| Compound | Case | Functional | Remark | E_B(S 2p3/2) (adsorbate-free surface E_vac = 0, calibrated to one experimental line) [eV] | S 2p3/2 chemical shift referenced to the substrate's own S 2p3/2 line [eV] |
|---|---|---|---|---|---|
| zinc-blende ZnS(110), with one H2S for each top Zn, a third of them split into SH and H | surface S atom (bonded to H and Zn, and to Mo of the adsorbate; accepting an H bond from S, donating an H bond to S; 0.1 Å below the adsorbate-free surface's top heavy atom) beside intact adsorbed MoO2Cl2, coverage 0.82 per nm² | PBEsol ΔSCF on r2SCAN+rVV10 geometries | its lab check passed, but had no case like this; the surface is metastable, as it has a lower form | 167.28 | 0.81 |